Simulation summary

At the r2SCAN+rVV10 level, the (01-12) surface of Tl2S (space group P-3m1) (remark: perhaps lowered by a distortion) shows an E_surf of 0.26 J/m2.
According to DFT (r2SCAN), the (01-12) surface of Pt5Al2O4 (space group P3m1) has an E_surf of 1.52 J/m2.
At the r2SCAN+rVV10 level, the CsTl₃Sn₄S₆(101̄0) surface (space group R3) (remark: perhaps lowered by a distortion) shows an E_surf of 0.22 J/m2.
According to DFT (r2SCAN), the Cu₁₄ZnSi₄(100) surface (space group I4̄2d) has an E_surf of 1.55 J/m2.
According to DFT (r2SCAN), the YBi₅Ti₃MoO₁₈(11̄1) surface (space group P1) has an E_surf of 0.84 J/m2.
According to DFT (PBEsol), the La₂MgSi₂S₂(101̄7) surface (space group R3̄m) has an E_surf of 0.67 J/m2.
According to DFT (r2SCAN), the CsGaSb₄(102) surface (space group Pnma) (remark: may be polar) has an E_surf of 0.47 J/m2.
At the DFT (r2SCAN) level, the ScTi₄N₅(105) surface (space group Immm) shows an E_surf of 1.46 J/m2.
According to r2SCAN+rVV10, the (112) surface of CuSbS2 (space group C2/c) has an E_surf of 0.42 J/m2.
At the DFT (PBEsol) level, the (210) surface of Bi2O3 (space group Pbca) shows an E_surf of 0.19 J/m2.
At the DFT (r2SCAN) level, the Al₃CrO₆(112̄0) surface (space group R3) (remark: may be polar) shows an E_surf of 2.21 J/m2.
At the r2SCAN+rVV10 level, the (010) surface of MgHgSb4 (space group F222) shows an E_surf of 0.47 J/m2.